DFT results

* perovskite BaZrO$_{3}$ with 1 W substituting for Zr and 1 Ba vacancy per 8 formula units, most stable configuration found, cell and ions fully relaxed, R3m symmetry: r2SCAN+rVV10 (remark: not checked against measurements) effective coordination number of Zr 5.8, largest displacement of Zr from its ideal site 0.12 Å, mean bond length of W 1.934 Å, shortest bond of W 1.906 Å, effective coordination number of W 6, largest displacement of W from its ideal site 0.07 Å